At the r2SCAN level, a Ga atom (bonded to 4 O; 2.54 Å from the defect) at an O vacancy holding one H (charge +1; as H on metal; the missing O was bonded to 1 In and 3 Zn; nearest metals Zn at 1.9 Å, Zn at 2.3 Å, In at 2.6 Å, Zn at 2.9 Å and Ga at 3.2 Å) in InGaZnO4 quenched into the amorphous state at 270 K ps⁻¹ (remark: such values missed their lab check; a learned potential made the glass; includes a lasting rearrangement of the glass; the sign means little, as η is near 1) shows a ⁷¹Ga quadrupolar coupling constant C_Q of -18.0 MHz and a quadrupolar asymmetry of 0.95.
According to r2SCAN with semicore states, a Ga atom (bonded to 5 O at 1.90 to 1.99 Å) in Ga-Zn-O in the amorphous phase (Ga:Zn at. ratio 2:1) (sample 1, generated by quenching, no defect introduced) (remark: such values missed their lab check; a learned potential made the glass) has a ⁷¹Ga quadrupolar coupling constant C_Q of -15.3 MHz.
According to LAK on r2SCAN geometries, a Ga atom (bonded to 5 O; 3.96 Å from the defect) at interstitial H (charge -1; as H on metal; nearest metals In at 1.9 Å, In at 2.0 Å, In at 2.2 Å, Zn at 2.9 Å and Ga at 3.2 Å) in amorphous InGaZnO_x (In/Ga/Zn molar ratio 2/2/1) (remark: such values missed their lab check; a learned potential made the glass; usually not the lowest form at this charge) has a ⁷¹Ga quadrupolar coupling constant C_Q of 16.8 MHz.
At the HSE06 on r2SCAN geometries level, a Ga atom (bonded to 4 O; 2.39 Å from the defect) at interstitial H (charge +1; as a hydroxyl; nearest metals Ga at 2.4 Å, Ga at 2.5 Å, Ga at 2.7 Å, Ga at 3.1 Å and Ga at 3.3 Å) in am-Ga2O3 (remark: such values missed their lab check; a learned potential made the glass; includes a lasting rearrangement of the glass) shows a ⁷¹Ga quadrupolar coupling constant C_Q of 32.7 MHz.